First-principles data

Compound & Symmetry & Theory & Result \\
\hline
La$_{2}$ON & P$\bar{3}$m1 & r²SCAN & density of states at the Fermi level 0.44 per eV per atom \\
La$_{2}$Rh$_{4}$SnAs$_{3}$ & P$\bar{4}$m2 & r²SCAN & 450 nm reflectance 41 %; 550 nm reflectance 43 %; 633 nm reflectance 48 %; 650 nm reflectance 50 % \\